Computed values

formula, space group, system, functional, result
Cu3Cd2SbO6, C2/m, "temperature: 300, grain: 50", "Boltzmann equation in PET-MAD, on a structure that the potential relaxed and DFT didn't", "average phonon thermal conductivity at room temperature from Boltzmann transport with an ML potential 5.07 W/m-K; maximum directional lattice thermal conductivity κ_lat at room temperature (BTE with MLIP force constants) 7.91 W/m-K; LTC in the most thermally resistive direction at room temperature from the phonon Boltzmann equation with MLIP force constants 2.82 W/m-K; lattice thermal conductivity anisotropy ratio κ_max/κ_min at room temperature (BTE, machine-learned potential) 2.81; average lattice thermal conductivity without isotope scattering at room temperature from the Boltzmann transport equation with a machine-learned interatomic potential 5.11 W/m-K; average fractional linewidth Γ/ω at room temperature from the phonon BTE with an ML potential 3.00 %"
YTh2N, P63/mmc, -, r2SCAN, ΔH_f -0.67 eV per atom
Mo3GaNaO8, "P63mc, No. 186", -, r2SCAN+U, ρ 5.75 g/cm^3; energy relative to competing phases 139 meV/atom
Zn5Nd2Ge3, "P4mm, No. 99", -, r2SCAN, "Allen-Dynes logarithmic average frequency ω_ln calculated with the r2SCAN functional 11.1 meV; London magnetic penetration depth of the defect-free crystal from r2SCAN 64 nm; ξ_clean (r²SCAN) 187 nm; spread of SC gap Δ(k) over the FS, r2SCAN 49 %; λ⟨ω²⟩ (r2SCAN) 125 meV²"
Cu2Cs2GeTe4, "Ibam, No. 72", -, r2SCAN, ρ 5.34 g/cm^3; energy relative to competing phases 25 meV/atom; atomisation energy per atom 3.02 eV per atom
InZnMg3AsSe4, "R3m, No. 160", "start: r²SCAN, carriers: electrons", "G0W0 from r2SCAN, with spin-orbit coupling where it matters, at 300 K", electron DOS effective mass (G0W0) 0.14 m_e
lead fluorosilicate, "R-3m, No. 166", -, r2SCAN+rVV10, ΔH_f -3.20 eV per atom
VIrO4, "C2/m, No. 12", -, r2SCAN+U, incompressibility 193 GPa